Simulation summary

crystal  symmetry  case  functional  minimum optical phonon frequency ω_min at the Γ point (imaginary modes negative) [cm⁻¹]
Hf₂Pt₂GaBi  P4̄m2  -  vdW-DF3-opt1  89.05
YScCSe  P6₃mc  -  PET-OMAD-S (machine-learned potential)  84.37
NbW₂Pt₂Al₄  C222  -  PET-OMAD-S (machine-learned potential)  -91.13
Fe2NiZnC  P4/mmm  -  PET-OMat-S (machine-learned potential)  142.3
Al₈P₅Bi₃  Amm2  -  PBEsol  21.58
TaTiCu  P4/nmm  -  PET-OMat-S (machine-learned potential)  61.22
MgFeIr₂  Fm3̄m  -  PET-OMat-S (machine-learned potential)  141.4
C₂₆H₂₆S₂  P1̄  at 1 GPa  r²SCAN+D3(BJ)  62.54